Simulation summary

Task: estimate the r2SCAN meta-GGA result for orthorhombic TaFrB2O6 [Pmn2_1].
Answer: net moment 0.00 μB/atom

Task: estimate the r²SCAN+rVV10 result for trigonal CuYTe2 [P3m1].
Answer: density 6.10 g/cm³, energy above competing phases 29 meV/atom and cohesive energy 4.42 eV/atom

Task: estimate the r²SCAN with independent particles and HSE06's gap, at long wavelengths result for tetragonal LuCsO2 [I-42d] (gap: HSE06, wavelength: 589, thickness: 500).
Answer: long-wave refractive index by independent particles 1.78 and long-wave birefringence by independent particles 0.018

Q: What does r²SCAN+rVV10 give for monoclinic YLaSiI2 [C2/m]?
A: The spin polarisation of the current, negative for the minority spin is 0.0 %, the root-mean-square Fermi velocity is 2.66 10⁵ m/s, the lowest plasma frequency of any direction is 0.65 eV, the resistivity times mean free path is 51.9 10⁻¹⁶ Ω m², the resistivity times mean free path, along the best axis is 23.3 10⁻¹⁶ Ω m² and the resistivity times mean free path, along the worst axis is 162.4 10⁻¹⁶ Ω m².